With r2SCAN meta-GGA, we obtain for MnNi15Ge4 (space group P4/mmm) (remark: the magnetic order is undecided) a magnetization M of 0.37 μ_B/atom. Calculations on SrPtZn3Ge (space group No. 187) with r2SCAN meta-GGA yield an atomic volume of 19.0 Å³ per atom. Calculations on Zr3Ru (space group P4/mmm) with PBEsol with the coupling to phonons yield a Sommerfeld coefficient of 12.31 mJ/(mol K²). With r2SCAN meta-GGA, we obtain for a (10-17)-oriented YHfN2 surface (space group No. 166) a work function Φ of 2.59 eV. Calculations on In3AlP4 (space group I-42m) with HSEsol yield a magnetization M of 0.00 μ_B/atom. With Boltzmann equation in PBEsol, we obtain for ZrSiO3 (space group R-3) (temperature: 300) an isotropic average of κph at T = 300 K from the Peierls-Boltzmann equation at the PBEsol level of 7.22 W/m-K, a smallest eigenvalue of κ_lat (PBEsol, phonon BTE, T = 300 K) of 7.17 W/m-K, a max/min anisotropy ratio of κ_lat at 300 K from Boltzmann transport calculations using the PBEsol functional of 1.01, an average phonon linewidth-to-frequency ratio at 300 K from the Boltzmann transport equation with PBEsol of 1.86 % and a ratio of off-diagonal to total phonon thermal conductivity at 300 K in a PBEsol BTE calculation of 4.59 %. Calculations on zincblende magnesium selenide with r²SCANh yield a computed Eg^dir of 3.86 eV, a computed SOC-corrected band gap of 3.74 eV, a theoretical density of 3.26 g/cc and a formation energy with respect to competing phases of 5 meV atom⁻¹. In experiments on MgSe (F-43m), the band gap is 4.05 eV (zinc blende, 300 K). In experiments on MgSe (rock salt, Fm-3m), the density is 4.2 g/cm³. Calculations on Al2Te2Se (space group No. 44) with r²SCAN+rVV10 yield an E_form of -0.67 eV per atom.